HSE06 on r2SCAN geometries run on InGaZnO₄ with an amorphous structure, O atom (bonded to 2 Ga and 1 Zn; 2.75 Å from the defect) at interstitial H (charge -1; as a hydroxyl; nearest metals Ga at 2.5 Å, Ga at 2.5 Å, Zn at 2.6 Å, Zn at 3.0 Å and In at 3.3 Å) (remark: such values missed their lab check; a learned potential made the glass; it may ionize in a larger cell; metals trap two of the electrons, and in HSE06 such forms are almost never as stable as charge +1; includes a lasting rearrangement of the glass) finished: ¹⁷O QCC (C_Q) = 6.04 MHz